Computed values

Q: What does DFT (PBEsol) give for B-doped wurtzite GaN with B on 8.33% of cation sites ((0001) growth plane, +3% biaxial strain, one quasi-random Ga₄₄B₄N₄₈ simulation cell, free of domain walls) (remark: not checked against measurements)?
A: The elastic stiffness constant C11 is 306 GPa, the elastic stiffness constant C12 is 86 GPa, the elastic stiffness constant C13 is 86 GPa, the elastic stiffness constant C33 is 343 GPa and the elastic stiffness constant C44 is 100 GPa.

Task: estimate the PBEsol on HSE06 geometries result for a vacancy of Al next to a vacancy of O in θ-Al2O3 (C2/m) (charge +1, spin 1, on the Al site with 4 O at a mean 1.77 Å and the O site with 3 Al at a mean 1.83 Å, about C1 symmetry, nucleus: Al with 6 O at 1.85 to 1.99 Å, 1.89 Å from the atom with the most spin, mean of 2 alike).
Answer: ²⁷Al quadrupolar coupling constant 3.25 MHz and ∫(ρ↑ − ρ↓) dV over the atom's Voronoi cell -0.005 electrons

Q: What does optB88-vdW//r²SCAN+rVV10 give for tetrakis(tert-butoxo)hafnium adsorbed on a full inhibitor layer of bis(dimethylamino)dimethylsilane (bound by SiMe2(NMe2)2 → SiC4H12N* + C2H6N*; 1.3 per nm²), less one molecule per cell, on clean (110) facet of W (slab cell with a surface area of 1.48 nm²) (remark: not checked against measurements; crowded by its periodic images)?
A: The adsorption energy for molecular (undissociated) adsorption, negative if favourable is -1.04 eV.

Task: estimate the r²SCAN+rVV10 result for antipolar orthorhombic (Pbca) HfO2 with uncompensated vacancies on 3.12% of the O sites (clamped to the polar phase's (001) plane at 0% biaxial strain, in its own lowest orientation, Hf32O62 cell).
Answer: average effective coordination number of Hf 6.6, average bond length lav of Hf 2.130 Å, average effective coordination number of O 3.4 and average bond length lav of O 2.128 Å

Q: What does HSE06 ΔSCF give for a Zr atom (bonded to 7 O at 2.04 to 2.31 Å; 2.9 Å from the defect's centre; 3.1 Å into the amorphous ZrO2 from the interface) at an O vacancy (charge +1; spin moment 1 μB; 1.7 Å into the amorphous ZrO2 from the interface) in a stack of a-ZrO₂/a-Al₂O₃ stack (remark: atoms' shifts narrowly missed their lab check; one small model of the interface; the mean of any spin-split line; includes a wider rearrangement of the stack; the carrier is trapped on other atoms nearby; includes a move of the unpaired electrons, which photoemission may not show)?
A: The Zr 3d XPS peak shift toward higher binding energy from the average position inside the amorphous ZrO₂ before the defect is introduced is -0.69 eV.

Q: What does LAK give for In₃Rh₂Ti₃ (P6̄2m) (geometry optimized at the r²SCAN level)?
A: The ballistic conductance per unit area across the (0001) plane is 0.330 ×10¹⁵ S/m², the ballistic conductance per unit area across the (101̄0) plane is 0.173 ×10¹⁵ S/m², the ballistic conductance per unit area across the (112̄0) plane is 0.170 ×10¹⁵ S/m² and the ballistic conductance per unit area across the (101̄1) plane is 0.309 ×10¹⁵ S/m².

Task: estimate the transition-state theory on r²SCAN+rVV10 result for the reaction P-O + NH3 → P-NH2 + H-O of one molecule with one P-O bond in borophosphosilicate glass with three B and two P to 14 Si (modelled as Si28B6P4O75) (at one 1.56 Å bond picked as typical, with the attacked P bonded to 4 O, and the leaving O to 1 P and 1 Si at an angle of 151° to the bond) (remark: not checked against measurements; the glass is a bond-switching model; the highest of 2 saddles; the H passes by way of another atom; a higher saddle may lie on the way; no tunnelling or back reaction).
Answer: base-10 logarithm of the ZPE-inclusive rate prefactor in s⁻¹ at 25 °C 11.9, base-10 logarithm of the unimolecular rate constant in s⁻¹ for reaction of the pre-reactive complex at 400 °C -3.2, log10 per-bond rate (s⁻¹, equilibrated with 1 bar of gas, 400 °C) -6.7, base-10 logarithm of the ZPE-inclusive rate prefactor in s⁻¹ at 400 °C 11.0, base-10 logarithm of the unimolecular rate constant in s⁻¹ for reaction of the pre-reactive complex at 900 °C 2.6 and log10 per-bond rate (s⁻¹, equilibrated with 1 bar of gas, 900 °C) -1.6

Task: estimate the PBE0-D3(BJ)//ωB97X-D3(BJ) result for gaseous SnHMe2 (name: hydridodimethyltin) (remark: not checked against measurements).
Answer: vertical ionisation energy (VIE) 7.51 eV, adiabatic IE 6.67 eV, vertical first electron affinity 0.89 eV, adiabatic electron affinity (AEA) 1.53 eV and anion vertical detachment energy 1.93 eV

Task: estimate the r2SCAN meta-GGA result for Al₃Ru₂ (I4/mmm) (Os₂Al₃ prototype, [100] tensile loading, all other stresses zero).
Answer: d_min(Al–Al) at peak stress (neighbor pairs of the unstrained lattice) 2.72 Å, d_max(Al–Al) at peak stress over the neighbour pairs of the undeformed lattice 3.46 Å, smallest ruthenium–aluminum separation at maximum stress between atoms that were neighbours at zero strain 2.59 Å, maximum Ru–Al bond length at peak stress (bonds as defined in the unstrained crystal) 2.72 Å, d_min(Ru–Ru) at peak stress (neighbor pairs of the unstrained lattice) 2.98 Å and d_max(Ru–Ru) at peak stress over the neighbour pairs of the undeformed lattice 2.98 Å

Task: estimate the r²SCAN-D4//ωB97X-D3(BJ) result for dissociative ionization of gaseous Fe(O₂CH)₂ to Fe(O₂CH)⁺ + O₂CH + 2e⁻ by electron impact (remark: not checked against measurements).
Answer: thermodynamic threshold energy at 0 K 12.07 eV

Q: What does r²SCAN ΔSCF on HSE06 geometries give for an O atom (bonded to 2 Al at 1.83 to 2.03 Å and 2 Zn at 1.96 to 2.00 Å; bonded to the added Al; 0.6 Å into the amorphous InGaZn4O7 from the interface) at Al on Zn's site with added H (charge +2; 2.2 Å into the amorphous InGaZn4O7 from the interface) in a stack of a-Al₂O₃/a-InGaZn₄O₇ stack (remark: atoms' shifts narrowly missed their lab check; one small model of the interface; includes a wider rearrangement of the stack)?
A: The O 1s XPS peak shift toward higher binding energy from the average position inside the amorphous InGaZn₄O₇ before the defect is introduced is 1.34 eV.

Q: What does r²SCAN+rVV10//rev-vdW-DF2 give for atomic Al adsorbed on Al-terminated γ-TiAl(110) (remark: the same calculation in rev-vdW-DF2 missed its lab check; the slab's lower magnetic state isn't used)?
A: The formation energy relative to Al(s) is 0.30 eV.

Q: What does ωB97M-V//ωB97X-D3(BJ) give for the gas-phase dissociation TaH2Cl⁺ → TaH2 + Cl⁺ (remark: not checked against measurements; a ground state's spin is unsure)?
A: The dissociation energy D_0 is 10.50 eV.

Q: What does rev-vdW-DF2 on r²SCAN+rVV10 geometries give for a single Cl atom on a pristine freestanding h-BN monolayer (position: landing site)?
A: The net spin magnetic moment μs is 1 μ_B.

Q: What does r²SCAN+rVV10 give for N₂H₄ adsorbed on Ru(0001) bearing a monolayer H overlayer in fcc hollows (coverage 0.99 × 10¹⁴ cm⁻², molecular state) (remark: not checked against measurements)?
A: The adsorption energy (negative if bound) is -0.69 eV.

Q: What does r2SCAN meta-GGA give for As-for-Si substitution at the (113) twin interface in TiSi₂ with the C54 structure (one solute atom per 0.72 nm², Miller indices for the setting with short a, intermediate b and long c) (remark: not checked against measurements; the fracture surfaces are metastable)?
A: The Rice-Wang ΔW_sep per solute, no solute migration to a better surface site after cleavage (< 0 embrittling) is -1.01 eV, the change in ideal work of separation per area, solute remaining where cleavage leaves it is -0.23 J/m² and the FS segregation energy of the solute from a substitutional site in bulk TiSi₂, solute remaining at the site exposed by cleavage (negative = bound) is -1.21 eV.

Task: estimate the transition-state theory on rev-vdW-DF2//r²SCAN+rVV10 result for H2 adsorbed on amorphous SiO₂ with 4.1 OH per nm², carrying the product of O-H* + MoOCl₄ → O-MoOCl₃* + HCl (slab cell with a surface area of 1.45 nm²) (remark: not checked against measurements; one patch of a glass that a learned potential made; the slab has a lower form).
Answer: log10 k_des (k_des in s⁻¹) for desorption of the intact molecule at 150 °C 12.1, log10 k_des (k_des in s⁻¹) for desorption of the intact molecule at 250 °C 11.9, log10 k_des (k_des in s⁻¹) for desorption of the intact molecule at 350 °C 11.8 and log10 k_des (k_des in s⁻¹) for desorption of the intact molecule at 450 °C 11.7

Q: What does CCSD(T)//ωB97X-D3(BJ) give for the gas-phase dissociative electron attachment e⁻ + GaCl2(NMe2) → GaCl2 + NMe2⁻ (remark: not checked against measurements)?
A: The thermodynamic threshold energy at 0 K is 2.82 eV.

Task: estimate the r²SCAN with a full core hole result for an O atom (neighbours Ga at 1.83 Å (which has 4 O), Ga at 1.87 Å (4 O), In at 2.32 Å (6 O)) in amorphous In-Ga-Zn-O (In:Ga:Zn = 2:2:1) (defect-free quenched configuration #1, spectral broadening 1 eV, measured ZnO peak used as the energy calibration standard) (remark: such values missed their lab check; a learned potential made the glass).
Answer: rising-edge energy at 0.25 Mb in the O K-edge absorption spectrum 532.29 eV, spectral centroid Ec of the oxygen K-edge absorption in the range 528 to 548 eV 538.71 eV, O K-edge XANES peak energy (peak 1 of 3) 533.9 eV, O K-edge photoabsorption peak location (no. 2 of 3) 537.8 eV and O K-edge XAS peak energy E_peak (3rd of 3) 545.3 eV

Task: estimate the CCSD(T)//ωB97X-D3(BJ) result for gaseous GeCl2(OH) (name: dichloro(hydroxo)germanium) (remark: not checked against measurements).
Answer: vertical ionisation energy (VIE) 9.39 eV, adiabatic IE 8.19 eV, vertical first electron affinity 2.54 eV, adiabatic electron affinity (AEA) 3.54 eV and anion vertical detachment energy 4.45 eV

Q: What does HSE06 hybrid DFT give for Coᵢ migration in AlN (path: the lowest for long-range travel within one plane, charge +1) (remark: the supercell may bias an open shell's anisotropy; not checked against measurements)?
A: The biaxial strain sensitivity of the activation energy for migration, (001) plane, tension positive is 11 meV/%, the minimum strain derivative of the migration barrier over orientations, uniaxial stress along [100] (tensile strain positive) is -8 meV/% and the (∂Em/∂ε)_max over orientations, uniaxial stress along [100], tension positive is 28 meV/%.

Task: estimate the harmonic transition-state theory on rev-vdW-DF2 result for Si₂* cracking to 2 atomic Si* on an Al₃Sc(111) slab with an Al/Sc mixed termination (remark: this method missed its lab check on barriers; the saddle has no imaginary mode on a rigid slab; the barrier may be too low, as DFT didn't follow the whole path).
Answer: log10(kf/s⁻¹) at 200 °C 11.3, log10(kf/s⁻¹) at 300 °C 11.6, log10(kf/s⁻¹) at 400 °C 11.8 and log10 of the backward rate constant in site⁻¹ s⁻¹ at 300 °C and unit coverages 6.4

Q: What does PBEsol ΔSCF on r²SCAN+rVV10 geometries give for an N atom (bonded to 3 Si, and to Hf of the surface) of intact adsorbed trisilylamine on hydroxyl-covered monoclinic HfO₂(1̄11) with OH densities of 2.3 nm⁻² (terminal) and 2.3 nm⁻² (bridging) (adsorption density 0.76 nm⁻²) (remark: not checked against measurements)?
A: The N 1s core-level shift with respect to N bound to 3 Si atoms in gaseous SiH₃(NSi₂H₆) is -1.53 eV.

Q: What does scalar-relativistic PBE0 give for the isolated neutral Tc–Cs diatomic system (b = 0 trajectory on the lowest electronic state found, as a function of relative translational energy) (remark: not checked against measurements)?
A: The minimum interatomic separation R_min in a collision at 1 eV is 2.179 Å, the minimum interatomic separation R_min in a collision at 3 eV is 1.992 Å, the minimum interatomic separation R_min in a collision at 10 eV is 1.765 Å, the minimum interatomic separation R_min in a collision at 30 eV is 1.525 Å, the minimum interatomic separation R_min in a collision at 100 eV is 1.240 Å and the minimum interatomic separation R_min in a collision at 300 eV is 0.978 Å.